{"formula": "AsPd3", "sg": "I-4", "case": "(001) plane strained biaxially by +2%", "xc": "PBEsol", "density of states within about 0.4 eV of the Fermi energy [states/eV per atom]": 0.433, "total energy per atom referenced to zero strain [meV/atom]": 4.925, "direction-averaged in-plane stress σ_ip (positive for tension) [GPa]": 2.646}